DFT results

fcc Ir(111)/H/fcc Ir(111) junction with 6.9 H atoms per nm², stack given from the bottom upwards, close-packed rows parallel, two leads in alignment | PBEsol + Landauer transport (remark: the same calculation in r2SCAN missed its lab check on sharp joins of pure metals; an idealized interface) | Sharvin-corrected specific resistance 0.134 fΩ m² | average electron reflection coefficient 20.4 % | specific Landauer conductance (per unit area) 1.523 ×10¹⁵ S/m²
a-Si3N4 with 4.3 NH2/nm² and 4.3 NH/nm², reaction NH2* + phenol → OPh* + NH3, surface cell area 1.16 nm² | ωB97M-V//r²SCAN+rVV10 (remark: not checked against measurements; its edge-sharing tetrahedra may be unusually reactive; one patch of a glass that a learned potential made; the slab has a lower form) | energy change of reaction from isolated reactants to adsorbed products -1.28 eV | reaction energy including product desorption, relative to the separated reactants -0.78 eV | energy required to desorb the gaseous product 0.51 eV
the MnP-type NiSi(010) / 4 atomic planes of bcc Mo(110) / MnP-type NiSi(010) junction, listed from the bottom up, matched at 3:13:3 surface cells, strained by up to 3.3%, each crystal's close-packed rows turned from the last one's by 1° then 1° | RPBE (remark: the same calculation in r2SCAN missed its lab check; an idealized interface; a lower structure may exist) | work of adhesion (W_adh) of the upper NiSi to the Mo interlayer 3.34 J m⁻²
TaN(001)/Pca2_1-HfO2(001)/TaN(001) capacitor under short-circuit boundary conditions, 8 cation planes thick, rock-salt TaN strained to fit the film, abrupt single-domain model, polarization counted from cubic fluorite, at the interface that the polarization points away from | r²SCAN+rVV10 (remark: not checked against measurements; the electrode is strained by up to 6.4%; an electrode reconstructed) | surface density of contacts between the film's Hf and the electrode's Ta 17.2 per nm² | closest Hf(film)···Ta(electrode) contact 3.24 Å | avg. contact length, film Hf to electrode Ta 3.57 Å
atomic Cl adsorbed on Si-terminated TiSi(210) (axes b < c < a) | optB88-vdW//rev-vdW-DF2 (remark: the same calculation in rev-vdW-DF2 missed its lab check on binding energies) | Gibbs free energy change on adsorption (harmonic) at 200 °C and 10 Pa -2.79 eV | Gibbs free energy change on adsorption (harmonic) at 300 °C and 10 Pa -2.59 eV | Gibbs free energy change on adsorption (harmonic) at 400 °C and 10 Pa -2.39 eV
free-standing ZrO2 slab (parent phase: polar orthorhombic Pca21, orientation: (110), cation layers: 8), [001] polar axis, nitrogen replacing surface oxygen, 1 × (2 N for 3 O) per face per 37 Å² | r²SCAN+rVV10 (remark: not checked against measurements; the k-mesh can miss a band edge) | energy from the valence band maximum to the vacuum level (average of both surfaces) 5.33 eV | mean of the top- and bottom-surface EAs 1.94 eV | theoretical band gap (counting any surface states) 3.39 eV
H_i near the Si3N4/Al0.25Ga0.75N interface, both polar faces of Al0.25Ga0.75N, 5.0 Å into the amorphous Si3N4 from interface 1, the metal face, (0001), of Al0.25Ga0.75N against Si3N4, bonded to 1 N at charge +1, bonded to 1 Si at charge -1 | HSE06 (remark: one site in one model; one charge is only metastable; its depth differs with its charge; this method missed its lab check; includes rebonding) | ΔQ (+1/0) 6.1 amu^½ Å
an isolated pair of neutral Br and In atoms, lowest electronic state found, head-on collision, by centre-of-mass energy | scalar-relativistic LDA (remark: not checked against measurements) | closest-approach distance at 1000 eV 0.666 Å | closest-approach distance at 3000 eV 0.4711 Å
glassy InGaZnO4, O atom (bonded to 1 In, 1 Ga and 2 Zn; 2.67 Å from the defect) at an O vacancy (charge +2; the missing O was bonded to 2 In and 2 Ga; nearest metals Ga at 2.2 Å, In at 2.3 Å, Ga at 2.3 Å, In at 2.7 Å and Zn at 3.0 Å) | r2SCAN (remark: such values missed their lab check; a learned potential made the glass; includes a lasting rearrangement of the glass; the sign means little, as η is near 1) | ¹⁷O quadrupole coupling C_Q (eQV_zz/h) 2.67 MHz | η (EFG) 0.95
bcc Mo(110) / 4 atomic planes of bcc Ta(110) / CsCl-type NiAl(110) junction, layers given from bottom to top, coincidence supercell of 6:6:4 surface cells, strain ≤ 2.4%, close-packed directions rotated by 0° then 16° from one crystal to the next | r2SCAN (remark: an idealized interface; a layer is distorted or partly rebuilt) | interlayer spacing (between the Ta and the upper NiAl) 2.35 Å | shortest Ta–Al distance across the interface between Ta and the upper NiAl 2.77 Å | shortest Ta–Ni distance across the interface between Ta and the upper NiAl 2.69 Å
gaseous [Li(OMe)]2 | PBE0-D3(BJ) | dipole moment of the molecule, μ 0.01 D | HOMO energy level -6.12 eV | theoretical HOMO-LUMO energy gap 5.64 eV | zero-point correction 223.2 kJ/mol | standard-state entropy at 298 K 377 J/(mol K) | strongest IR band position (harmonic) 1191 cm^-1
Cu2O(100) with bridging OH at an areal density of 5.6/nm², standing in for copper's native oxide, H2 adsorbed on a full inhibitor layer of bis(dimethylamino)dimethylsilane (bound by SiMe2(NMe2)2 + H* → SiC4H12N* + C2H7N; 1.4 per nm²), 1.43 nm² surface unit cell, gas-phase pressure of 10 Pa | transition-state theory on r²SCAN+rVV10 (remark: this method missed its lab check on layers' densities and losses) | log10 of the equilibrium fractional coverage by the intact molecule at 250 °C, ignoring reactions -8.3
aqueous-phase oxidation of Si(OH)3-SiH3 (a model cluster for silicon) by ClO⁻ at the Si-Si bond, oxidation by a one-step mechanism, 1 mol dm⁻³ etchant, 3 explicit water molecules added | PBE0-D3(BJ)/SMD//B3LYP-D4 (remark: this method missed its lab check) | Gibbs free energy of activation ΔG‡ at 25 °C for the greatest climb from the reactants or any previously reached minimum 40.5 kJ/mol | common logarithm of the transition-state theory (TST) rate per bond per second in 1 molar etchant at 25 °C 5.7
clean Si(100)-p(2×2) with buckled dimers, O atom (in C5MoO5; bonded to C; O-C 1.15 Å; one of 3 alike) of reacted Mo(CO)6 (split into C5MoO5 (on Si) and CO (on Si)), adsorbed at an areal density of 0.85/nm² | r²SCAN ΔSCF on r²SCAN+rVV10 geometries (remark: its lab check passed, but had no case like this; other products may be lower) | binding energy E_b of the oxygen 1s level with respect to the vacuum level of the surface without adsorbates (calibrated to one measured line) 538.33 eV
Si2H6 on the (101) face of low-cristobalite SiO2 bearing 4.9 single silanol groups per nm², intact molecule, surface coverage 0.61 nm^-2 | r²SCAN+rVV10 | adsorption-induced vacuum level shift 0.00 eV
Ru at the Σ3 (111)[1-10] symmetric tilt grain boundary in bcc Mo, most stable site, one solute atom per 0.69 nm² | r2SCAN | distance between the ruthenium solute and its closest molybdenum neighbor 2.44 Å | Bader charge of the Ru solute -1.03 e | V_Vor(Ru solute) 15.0 Å3
a parallel bilayer of CdBr2 on InSe sliding from AbbA BcA to AbbA CaB stacking, sites lettered from the bottom, anions in capitals, strained to a common lattice | LDA (remark: not checked against measurements) | lattice constant a 3.930 Å | change in the electrostatic potential jump, upper minus lower vacuum 23.7 mV | half the magnitude of the change in 2D out-of-plane polarization on switching 0.105 pC/m | sliding barrier (out of AbbA BcA stacking) 15.99 meV per unit cell | sliding barrier per area (out of AbbA BcA stacking) 1.196 meV/Å² | sliding barrier (out of AbbA CaB stacking) 15.36 meV per unit cell
gas-phase dissociative ionization e⁻ + Si(OH)(OMe)3 → Si(OH)(OMe)2 + OCH3⁺ (rearranged) + 2 e⁻ | ωB97M-V//ωB97X-D3(BJ) (remark: not checked against measurements) | thermodynamic threshold (T = 0 K) 12.52 eV
H⁺ fragment ion production via e⁻ + SiH3 → SiH2 + H⁺ + 2e⁻ in the gas phase | ωB97M-V//ωB97X-D3(BJ) (remark: not checked against measurements) | thermodynamic threshold (T = 0 K) 16.27 eV
hydrogenated amorphous silicon carbonitride (SiCN:H) with 39% H (modelled as Si36N22C28H54), reaction Si-CH3 + HF → Si-F + CH4 of one molecule with one Si-CH3 bond, at one 1.85 Å bond picked for a low product, with the attacked Si bonded to 2 N and 2 C, and the leaving C to 3 H and 1 Si at angles of 108°, 110° and 114° to the bond | r²SCAN on r²SCAN+rVV10 geometries (remark: barely checked against measurements; the glass is a bond-switching model; probably about 0.2 eV too low, to judge by coupled cluster on molecules; the highest of 2 saddles) | ΔE‡ (relative to the separated gas molecule and glass) 1.85 eV | reaction barrier measured from the molecule's most stable state beside the bond 1.84 eV
indium gallium oxide (amorphous, 1 In per 5 Ga), O atom (bonded to 3 Ga at 1.82 to 2.01 Å), quenched structure 2, no defects | HSE06 on r²SCAN geometries (remark: such values missed their lab check; a learned potential made the glass; the sign means little, as η is near 1) | ¹⁷O quadrupole coupling C_Q (eQV_zz/h) 4.61 MHz
exchange reaction TiCl4(g) + AlH3(g) → TiHCl3(g) + AlH2Cl(g) | collision-limit rate theory on r²SCAN-D4//ωB97X-D3(BJ) (remark: not checked against measurements; no saddle was found, and the real rate may be far lower) | log10 k_∞ at 100 °C (upper limit, k_∞ in cm³ molecule⁻¹ s⁻¹) -10.6 | log10 k_∞ at 200 °C (upper limit, k_∞ in cm³ molecule⁻¹ s⁻¹) -10.1 | log10 k_∞ at 300 °C (upper limit, k_∞ in cm³ molecule⁻¹ s⁻¹) -9.7 | log10 k_∞ at 400 °C (upper limit, k_∞ in cm³ molecule⁻¹ s⁻¹) -9.5
splitting of a free MoFCl molecule into neutral MoCl and F fragments | CCSD(T)//ωB97X-D3(BJ) (remark: not checked against measurements) | energy required to break the bond at T = 0 K 5.10 eV
gas-phase reaction Ga(NEtMe)3 + HF → GaF(NEtMe)2 + HNEtMe | CCSD(T)//PBE0-D3(BJ) (remark: not checked against measurements) | reaction enthalpy change, ΔH_rxn (298 K) -59.9 kJ/mol